DFT results

At the transition-state theory on r2SCAN+rVV10 (no better than guessing on published processes) level, the initial uptake of MoCl5 with no inhibitor on pair of bare Co(0001) and, as its reference, amorphous SiO2 with 4.1 OH/nm² (precursor pressure of 10 Pa) (remark: this method missed its lab check on sticking probabilities; first steps on ideal surfaces, not a film's selectivity; one patch of a glass that a learned potential made; the slab has a lower form; this approach missed its lab check on selectivity; uptake on Co(0001) may be too high; uptake on SiO2 may be too low) shows a log10 of the uptake rate on Co(0001) over that on SiO2 (250 °C) of 1.0, a log10 of the uptake rate on Co(0001) over that on SiO2 (400 °C) of 1.8 and a log10 of the uptake rate on Co(0001) over that on SiO2 (550 °C) of 2.2.